Computed values

At the r²SCAN-L level, Mg_Nb (5-fold site) in tetragonal Nb4N3 (5% Mg) shows a density of states within about 0.4 eV of the Fermi level of 0.413 states/eV per atom.

At the BLYP level, Mn substituting for Ti in TiF3 (space group Pm-3m) (1 in 8) shows a density of states within about 0.4 eV of the Fermi level of 0.425 states/eV per atom, a spin polarisation near the Fermi level of 93.05 %, a net spin moment of the cell of 10.98 μB and a largest spin moment on one atom of 4.514 μB.